- interstitial H near the interface of nitrided SiO2 on Si0.75Ge0.25(110) strained to Si, 9.5 Å into the Si0.75Ge0.25 from interface 1, bonded to 2 Si at charge +1, bonded to 1 Si at charge -1: HSE06 (remark: one site in one model; a metastable level; this method missed its lab check; includes rebonding) vertical level above valence band of Si0.75Ge0.25 (charge -1 to 0) 0.02 eV, relaxation energy after the vertical transition (charge -1 to 0) 0.25 eV, mass-weighted displacement ΔQ between the charge states (0/-1) 6.1 amu^½ Å
- germanium interstitial (Ge_i) in the vicinity of the interface between HfO2/SiO2 and Si0.75Ge0.25(001) coherently strained to silicon, 0.9 Å into the Si0.75Ge0.25 from interface 4, the lower (001) face of Si0.75Ge0.25 against SiO2, bonded to 3 O at charge +2, bonded to 2 Si at charge -1: HSE06 (remark: one site in one model; one charge is only metastable; its depth differs with its charge; this method missed its lab check; includes rebonding) vertical level above valence band of Si0.75Ge0.25 (charge +2 to +1) 0.99 eV, relaxation energy after the vertical transition (charge +2 to +1) 1.15 eV, mass-weighted displacement ΔQ between the charge states (+2/+1) 36.2 amu^½ Å